Within r²SCAN, LaNiRhGaSb [P4/nmm] is found to have an avg. Bader vol. (La) of 21.4 Å^3, an avg. Bader vol. (Ni) of 16.4 Å^3, an avg. Bader vol. (Rh) of 19.6 Å^3, an avg. Bader vol. (Ga) of 16.9 Å^3 and an avg. Bader vol. (Sb) of 22.1 Å^3. Within r²SCAN, RhPt$_3$In [Cmcm] is found to have a Rh 4d partial density of states at the Fermi level per eV per Rh atom of 1.15, a Pt 5d partial density of states at the Fermi level per eV per Pt atom of 0.65, an In 5s partial density of states at the Fermi level per eV per In atom of 0.065 and an In 5p partial density of states at the Fermi level per eV per In atom of 0.11. Within r²SCAN, La$_3$IrPt$_2$Zn$_3$ [P-62m] is found to have an interband part of Im ε(ω) at a photon energy of 3 eV of 12 and an interband part of Im ε(ω) at a photon energy of 5 eV of 7.9. Ag$_5$Au$_5$In [P-1] was studied in r²SCAN, where its plasma frequency ω$_p$ equals 5.67 eV, its rms electron group velocity at E$_F$ equals 9.21 ×10⁵ m/s, its ρ$_{0λ}$ product equals 15.0 ×10⁻¹⁶ Ω m², its lowest free-carrier plasma energy equals 5.07 eV, its maximum plasma energy ħω_p equals 6.29 eV and its ρλ along the most favorable axis equals 12.6 ×10⁻¹⁶ Ω m². CuAg$_9$ [Cmmm] was studied in r²SCAN, where its unscreened Drude plasma energy equals 8.91 eV, its lowest of the three principal unscreened plasma energies equals 8.83 eV, its position of the lowest plasmon resonance equals 7.16 eV, its LSPR quality factor −ε′/ε″ (λ = 633 nm) equals 14, its solar absorptance of an opaque sample equals 9 % and its VLT (10 nm film) equals 60 %. Within r²SCAN, MnNi$_5$ [P-62m] is found to have a plasma frequency ω$_p$ of 4.81 eV, an rms electron group velocity at E$_F$ of 3.37 ×10⁵ m/s, a ρ$_{0λ}$ product of 10.9 ×10⁻¹⁶ Ω m², a lowest free-carrier plasma energy of 4.14 eV, a maximum plasma energy ħω_p of 5.11 eV and a ρλ along the most favorable axis of 10.1 ×10⁻¹⁶ Ω m². ScCu2Ge2 [I4/mmm] was studied in r²SCAN, where its interband part of Im ε(ω) at a photon energy of 0.5 eV equals 42, its interband part of Im ε(ω) at a photon energy of 0.75 eV equals 42, its interband part of Im ε(ω) at a photon energy of 1 eV equals 33, its interband part of Im ε(ω) at a photon energy of 1.25 eV equals 25, its interband part of Im ε(ω) at a photon energy of 1.5 eV equals 23 and its interband part of Im ε(ω) at a photon energy of 2 eV equals 20. Within r2SCAN+rVV10, C$_{18}$H$_{32}$MnN$_2$O$_8$P$_2$ [P-1] is found to have a μ_0M_s of 0.10 T. Within r²SCAN, PdTi3Se6 [R-3] is found to have an optical absorption per unit volume of a small spherical particle in water between 400 and 700 nm of 16 μm²/μm³ and an optical absorption per unit volume of a small spherical particle in water between 700 and 1350 nm of 7.4 μm²/μm³. Within r²SCAN, MgPdPt$_4$As [P4/mmm] is found to have an occupation n_4p per As atom of 3.4 and an As 4p-band center vs. E$_F$ (occupied states) of -5.51 eV. NaCdZr$_2$F$_{11}$ [C2/m] was studied in r²SCAN, where its energy above the hull (EAH) equals 12 meV atom⁻¹, its energy of cohesion equals 5.16 eV atom⁻¹ and its D$_{calc}$ equals 3.80 g/cm3. Within r²SCAN, Li$_3$Y$_3$TiS$_8$ [R-3m] is found to have an avg. Bader vol. (Li) of 3.8 Å^3, an avg. Bader vol. (Y) of 14.2 Å^3, an avg. Bader vol. (Ti) of 9.1 Å^3 and an avg. Bader vol. (S) of 31.1 Å^3.